Computed values

r²SCAN+D3(BJ) gives the (100) face of MgZn2Se3 [#119] (film 10.1 angstroms in thickness) an ionisation energy of 6.08 eV. rev-vdW-DF2 predicts that a 2D slab of matlockite-type BiOBr (3-layer stack) has an ionisation energy of 7.30 eV. Measurements on BiOBr (P4/nmm) find an ionisation energy of 5.94 eV (as-prepared powder, UPS).